DFT results

DD-RSH-CAM predicts that Se on N's site in wurtzite InN in P63mc (remark: a further charge may be stable; this method missed its lab check) has a maximum stable charge state of 1 e and a minimum stable charge state of 0.00 e.
RPBE//r2SCAN+rVV10 gives the reaction CH2* → CH* + H* (decomposition of an adsorbed fragment; the group's H moves to a surface Ge atom that is two bonds from its site) bridging the two atoms of one dimer (Ge and Ge) on otherwise clean Ge(001)-2×1 (2.56 nm² cell) (remark: not checked against measurements; other bonds change too; the initial surface has a lower form; the surface rearranged as it relaxed) an energy of reaction of 1.37 eV.
HSE06-D3(BJ)//r2SCAN+rVV10 gives the etch step *GaCl2 + Cl2(g) → *GaCl2-Cl + Cl (on 1 As), where Cl is shared with Ga (Cl2 splitting its Cl-Cl bond; once the site has reacted with 2 Cl2) on bare GaAs(110) (1.35 nm² cell) (remark: its k-points omit Γ, so the gap may be too wide; the molecule first splits at other atoms; the saddle covers only a later part of the step) a calculated band gap of the thin slab at the transition state, including surface states of 2.12 eV.
PBEsol ΔSCF on r2SCAN+rVV10 geometries gives a Cl atom (in Cl4W; bonded to W) of reacted WCl5 (split into Cl4W (on Ni and Si) and Cl (on Si)) on bare NiSi(010), in the setting Pnma, whose b is the shortest axis (coverage 0.89 per nm²) (remark: not checked against measurements; the thin slab distorts; the surface is metastable, as it has a lower form; other products may be lower; a charge-transfer final state, so the main line may lie higher) a Cl 2p3/2 binding energy shift relative to Cl bonded to H in gas-phase HCl (work function of the adsorbate-free surface added) of -4.19 eV.
DD-r2SCAN predicts that a complex of the H interstitial and Zn substituting for In in cubic indium(III) oxide (lowest formation energy configuration for each q) (remark: the supercell may bias an open shell's anisotropy; not checked against measurements) has a lowest principal value of the defect elastic dipole, q = +1, Fermi energy at the valence-band maximum (expansion positive) of -1.5 eV, an intermediate principal value of the force dipole tensor (elastic dipole, positive for dilation of the crystal) in the +1 charge state, EF at the valence band top of 0.3 eV and an elastic dipole tensor, max. principal value (q = +1, EF at VBM, > 0 for expansion) of 3.3 eV.
LAK on r2SCAN geometries predicts that 2H-CdS (P6₃mc) with Ga substituting for 1.39% of the Cd, 2.8×10²⁰ cm⁻³ (periodic doping, neutral charge state, lattice vectors held at pristine r2SCAN+rVV10 values, SOC off) (remark: the same calculation in HSE06 missed its lab check) has a calculated doping-induced band gap change between the host-like band edges of -0.030 eV.
rev-vdW-DF2 with spin-orbit coupling gives a bilayer of PtSSe (S-Pt-Se from the bottom) on PtS2 in AbC BcA stacking (sites lettered from the bottom, anions in capitals, strained to a common lattice) (remark: not checked against measurements) a calculated electronic band gap of 0.89 eV.
RPBE//rev-vdW-DF2 predicts that bond cleavage in SiIN(CH3)2* to yield N(CH3)2* and SiI* on the Si-terminated HfSi(210) slab (bulk cell with b < c < a) (remark: not checked against measurements) has a reaction energy E_rxn, non-interacting separate adsorbates of 0.23 eV.
HSE06 predicts that the N_O defect near the Al2O3-on-Al0.25Ga0.75N(0001) interface (4.7 Å deep in a-Al2O3 on Ga-face Al0.25Ga0.75N (0001), interface 1, 3 Al neighbours) (remark: one site in one model; this method missed its lab check) has an A_iso(14N) of the atom with the highest spin population, q = +2 of 26.3 MHz.
HSE06 gives a near-interface V_As in a pseudomorphic In0.5Al0.5As/In0.5Ga0.5As(001) heterostructure (distance into In0.5Ga0.5As from interface 1: 6.6 Å, first coordination shell of 2 Ga and 2 In) (remark: one site in one model) a net spin moment, q = +1 of 0.00 Bohr magnetons and a R_min(In-In) across the vacancy (charge +1) of 3.05 Å.
transition-state theory on r2SCAN+rVV10 predicts that the reaction Si-O + NH3 → Si-NH2 + H-O of one molecule with one Si-O bond in non-crystalline La2Si2O7 (one scissile bond (1.63 Å, chosen for a low TS), attacked Si center bound to 4 O, leaving-group O to 1 Si and 2 La at 100° and 130° to the scissile bond) (remark: not checked against measurements; a learned potential made the glass; other bonds change too; the highest of 3 saddles; includes the molecule's move from another atom, where it may react more easily; rough, as the saddle's unstable mode wasn't resolved; no tunnelling or back reaction) has a decadic logarithm of the kinetic prefactor in s⁻¹ with the zero-point vibrational term at 25 °C of 13.2, a decadic logarithm of the kinetic prefactor in s⁻¹ with the zero-point vibrational term at 400 °C of 12.8 and a decadic logarithm of the kinetic prefactor in s⁻¹ with the zero-point vibrational term at 900 °C of 12.8.
transition-state theory on RPBE with PBEsol's prefactor predicts that a single Pt adatom on Ti(0001) under 1.5% of biaxial tension (remark: not checked against measurements) has a k_hop per path along the easiest direction (T = 25 °C) of 2.2e+08 s⁻¹, a k_hop per path along the easiest direction (T = 100 °C) of 1.4e+09 s⁻¹, a k_hop per path along the easiest direction (T = 250 °C) of 1.2e+10 s⁻¹ and a k_hop per path along the easiest direction (T = 400 °C) of 3.8e+10 s⁻¹.
B3LYP-D4/C-PCM with 12 explicit outer waters gives [Ag(C2H3N3)2]⁺(aq) (linear, singlet, ligand bound by 2 ring N, protonated at ring N ×2; ligand, in any protonation state: 1,2,4-triazole) a mean silver–ring nitrogen bond length of 2.104 Å, a number of hydrogen bonds accepted from the solute by outer-shell water molecules of 2 and a number of hydrogen bonds donated to the solute by outer-shell water molecules of 2.
rev-vdW-DF2 gives the reaction CH3CCH2* → CH2CCH2* + H* on Hf/N-terminated HfN(100) a TS C···H distance (bond cleavage) of 1.62 Å, a modulus of the imaginary harmonic frequency of the transition structure on a rigid slab of 943 cm⁻¹, a q_Bader(ads) at the TS of -1.32 e and a ZPE correction to the forward barrier of -0.16 eV.
r²SCAN gives an O atom (bonded to 2 Ga and 1 Zn; 3.46 Å from the defect) at interstitial H (charge -1; as H on metal; nearest metals Ga at 1.5 Å, Zn at 2.1 Å, Ga at 2.7 Å, Zn at 2.9 Å and Ga at 3.1 Å) in amorphous GaZnO_x (Ga/Zn = 1/1) (remark: such values missed their lab check; a learned potential made the glass; usually not the lowest form at this charge; includes a lasting rearrangement of the glass) a ¹⁷O quadrupole coupling constant (C_Q) of 6.01 MHz and a quadrupolar asymmetry parameter ηQ of 0.17.
optB86b-vdW on r2SCAN geometries predicts that interstitial In in NbB2 in P6/mmm (remark: not checked against measurements; it pushes an atom of B off its site) has a solution energy of In relative to bulk In of 11.95 eV.